Computed values

Formula  Symmetry  Functional  Remark  Result
GaZnLa  Pnma, No. 62  r²SCAN  -  formation energy from the elements -0.62 eV/atom
PbNi2Er2  Cmmm, No. 65  r²SCAN  -  formation energy from the elements -0.56 eV/atom
Cu2SrSiSe4  Ama2, No. 40  r²SCAN+rVV10  -  total magnetic moment per atom 0.00 μB per atom
InNiLa2  Cmcm, No. 63  r²SCAN  -  formation energy from the elements -0.44 eV/atom
GaInAs2 at a strain of −1.2%  -  VASP (mBJ)  -  radiative recombination coefficient B 0.671 10⁻¹⁰ cm³/s; log₁₀ of the direct e-e-h Auger–Meitner coefficient Cn -29.72 cm⁶/s; min(EX, EL) − EΓ 0.485 eV
Si: silicon with 3 B and 1 Ga added, and 3 Si removed, structure fc012e  -  r²SCAN  -  energy relative to the initial configuration -0.80 eV
Li3OCl  Pm-3m  r²SCAN  -  ρ_calc 2.10 g/cm3; energy relative to competing phases 25 meV per atom; cohesive energy Ec 3.77 eV/atom
SmKSe2  R-3m, No. 166  r²SCAN+rVV10  4f moments left out  total magnetic moment per atom 0.00 μB per atom
LiAlF4  P21/c  r²SCAN  -  cell volume per atom 9.7 A^3/atom
InAsO4 (100)  I4_1/amd, No. 141  band alignment in G0W0 (on r²SCAN's bands)  -  G₀W₀ ionisation potential (IP) 9.92 eV; electron affinity χ of the lowest-energy surface from G_0W_0 5.29 eV
crystal of GaSe grown under hydrogen at 10^−2.5 bar, anion share 0.98 and a temperature of 900 °C, with cadmium doping of 10^17.4 per cm³  -  HSE06 defect and phase energies in mass-action equilibrium  in holes, at the solubility limit  log10 of the doping limit in cm⁻³ 16.03
SnPdF8 (100)  C2, No. 5  r²SCAN+rVV10  -  semilocal ionisation potential IP = E_vac − EV 10.29 eV; electron affinity (semilocal DFT) 9.13 eV
PtLi2Cl6 (0001)  R-3, No. 148  r²SCAN+rVV10  -  semilocal ionisation potential IP = E_vac − EV 7.83 eV; electron affinity (semilocal DFT) 5.38 eV
GaRe  P3m1, No. 156  r²SCAN  -  cell volume per atom 15.1 A^3/atom
PaAs2  P4/nmm, No. 129  GGA-PBE  -  formation energy from the elements -0.94 eV/atom
MoSe2: monolayer MoSe2 with 3 H added and 2 Se removed, structure 70954f  -  Ours   (PBEsol)  -  energy relative to the initial configuration -3.43 eV